We ran DFT (r2SCAN) on a freestanding [2-1-10]-oriented nanowire, 0.48 nm in diameter, of NbSi$_2$ [P6$_2$22, #180] (6 atoms per repeat, as Nb2Si4) (remark: this method missed its lab check on elements' work functions; partly reconstructed from the ideal cut; counted from a Fermi level inside its gap) and found that its work function is 4.32 eV. When initially unpassivated copper (111) surface with iodine adsorbed to an areal density of 13.7 atoms/nm² (0.66 nm² cell) is calculated with RPBE//r2SCAN+rVV10 (remark: a rebuilt layer, which a real surface needn't reach; r2SCAN+rVV10 missed its lab check on level shifts; r2SCAN+rVV10's magnetism here may be an artefact), the work function is 5.58 eV and the change in work function from the unmodified surface is 0.91 eV.